Simulation summary

rev-vdW-DF2 run on the reaction PH3* → PH2* + H* on Si-terminated Mo5Si3(110) (remark: not checked against measurements) finished: reaction energy for separately adsorbed reactants and products = -0.96 eV
rev-vdW-DF2 run on single Ag adatom on θ-TaN(0001) where NH fills every position of the next N (remark: an idealized termination) finished: minimum adatom–H distance in the ground-state adsorption geometry = 2.39 Å, vertical adatom height in the most favourable adsorption site, referenced to the clean surface's outermost atom = 1.88 Å, atoms-in-molecules (AIM) charge at the lowest-energy site = -0.19 e, abs(ms) of the adatom from Hirshfeld partitioning, lowest-energy adsorption site = 0.00 μB